First-principles data

Calculations on SiSbAsO7 (space group P63, #173) (pressure: 10 GPa) with rev-vdW-DF2 yield an orientationally averaged effective hole mass (harmonic average) of 1.738 m_e. With DFT (PBE), we obtain for ordered ZnS0.25Se0.5Te0.25 (space group P3m1, #156) an elastic constant C13 of 30.41 GPa, an elastic constant C33 of 108.0 GPa, an elastic constant C44 of 21.50 GPa, a VRH Poisson's ratio of 0.295, a vL (polycrystal) of 4.217 km s⁻¹ and a vt (polycrystal) of 2.273 km s⁻¹. Calculations on ordered AlP0.6As0.4 (space group R3m, #160) with PET-OMAD-S (machine-learned potential) yield a volume of 21.4 Å^3/atom. With DFT (PBE), we obtain for ordered Ba0.5Sr0.5HfO3 (space group Pmm2, #25) (+2% isotropic strain within the (100) plane) an elastic strain energy of 11.40 meV per atom. With MACE-MPA-0 (machine-learned potential), we obtain for GaBP2 (space group P-4m2, #115) (keeping the InBP2 lattice) a B0 of 48 GPa. Calculations on Cs2AgGaCl6 (space group P4/mmm, #123) (pressure: 3 GPa) with PET-OMat-S (machine-learned potential) yield a volume of 26.2 Å^3/atom. With DFT (PBE), we obtain for ErMn4Al8 (space group I4/mmm, #139) an a of 8.813 Å and a lattice constant c of 5.021 Å. In the lab, it shows a = 8.892, c = 5.117 Å (CeMn4Al8 type). With DFT (PBEsol), we obtain for ordered PbZr0.5Ti0.5O3 (space group R3m, #160) a formation energy from the elements of -2.49 eV per atom. With RPBE, we obtain for Cu3Ga3Sn2 (space group P4mm, #99) a density of states within about 0.2 eV of the Fermi energy of 0.376 states/eV per atom. With PBE+D3(BJ), we obtain for ordered TiNCl0.5Br0.5 (space group Pmm2, #25) an a of 3.298 Å, a b of 3.929 Å, a lattice constant c of 8.006 Å, a theoretical density of 3.828 g/cm^3, a mean nearest-neighbor separation of 2.174 Å and a minimum first-shell distance around N of 2.001 Å. Calculations on LiGaSiO4 (space group I212121, #24) (pressure: 3 GPa) with DFT (PBEsol) (remark: doubtful) yield an orientationally averaged effective hole mass (harmonic average) of 6.125 m_e. With PET-OMat-S (machine-learned potential), we obtain for ordered Cd0.5Zn0.5S0.5Se0.5 (space group P3m1, #156) (+1% isotropic strain within the (0001) plane) (remark: without LO-TO splitting) a maximum zone-center phonon frequency (no LO-TO splitting) of 259 cm⁻¹. With PET-OMat-S (machine-learned potential), we obtain for SbAgSn2Al2 (space group P-6m2, #187) a B0 of 53 GPa. With PBEsol+D3(BJ), we obtain for ZnAuAlO4 (space group R3m, #160) a density of states within about 0.2 eV of the Fermi energy of 0.309 states/eV per atom. With WC, we obtain for an isolated sheet of lead(II) chloride (under an in-plane biaxial strain of +3%) a frequency of the lowest Γ-point optical mode (negative values denote imaginary frequencies) of 77.19 cm⁻¹. With GFN1-xTB (tight binding), we obtain for Ga3PAs2 (space group Cm, #8) (ordered variant in Imm2) a volume of 23.5 Å^3/atom. Calculations on LiNbS3 (space group R3c) (-4.5% biaxial strain in the (0001) plane) with DFT (PBE) (remark: doubtful) yield an electron effective mass of 0.95 m_e. Calculations on half-Heusler ScNiSb with DFT (PBEsol) (remark: doubtful) yield a formation energy from the elements of -0.95 eV per atom. With DFT (r2SCAN), we obtain for Zn3InScO6 (space group R3m) an orientationally averaged effective hole mass (harmonic average) of 1.129 m_e. With rev-vdW-DF2, we obtain for NbWS4 (space group P-6m2) a theoretical density of 6.036 g/cm^3, a mean nearest-neighbor separation of 2.444 Å, an a of 3.244 Å, a lattice constant c of 12.23 Å and an average distance from the W site to its 6 nearest neighbors of 2.430 Å. With MACE-MPA-0+D3(BJ) (machine-learned potential), we obtain for Lu2GaYO6 (space group P-6m2, #187) an elastic constant C44 of 72.88 GPa, a VRH Poisson's ratio of 0.321, a vL (polycrystal) of 5.609 km s⁻¹, a vt (polycrystal) of 2.880 km s⁻¹ and a Debye temperature (elastic) of 404.4 K. Calculations on CrTaTe4 (space group P2/m, #10) with rev-vdW-DF2 yield an a of 6.424 Å, a b of 3.731 Å, a lattice constant c of 6.656 Å, a theoretical density of 7.738 g/cm^3, a mean nearest-neighbor separation of 2.726 Å and an angle β between the conventional lattice vectors a and c of 90.11 °. Calculations on copper(II) oxide (space group P42/mmc, #131) (-2% strain applied along the [100] axis) with DFT (PBE) yield a density of states within about 0.2 eV of the Fermi energy of 0.567 states/eV per atom, an average band velocity magnitude at EF of 2.897 10⁵ m/s, an elastic strain energy of 2.406 meV per atom and a longitudinal stress in uniaxial tension (+) or compression (−) of -3.087 GPa. With DFT (r2SCAN), we obtain for Pb3SiC2 (space group P3m1, #156) (pressure: 0.5 GPa) a density of states within about 0.2 eV of the Fermi energy of 0.260 states/eV per atom.